cubic PdAsP [P213, cubic] by r²SCAN -> magnetization M 0.0 μB per atom
monoclinic Ga2MgGe2O8 [P21/c, monoclinic] by HSE06 -> magnetization M 0.0 μB per atom